DFT results

With linear response in r2SCAN, we obtain for Y4N3 (I-43m) (spin-orbit: if heavy) a λ_ep (r2SCAN, with any SOC correction) of 0.29.
Calculations on Y3CaO2N2(001) surface (P4/mmm) with DFT (r2SCAN) yield a surface energy of 1.06 J/m^2.
Calculations on Pt2ZnTe2 (R-3m) with r2SCAN+D4 yield a volume per atom of 20.5 Å^3/atom.
With DFT (r2SCAN), we obtain for Zn7O6S (P2_1) a G-modulus of 41 GPa and a modulus of elasticity in tension of 112 GPa.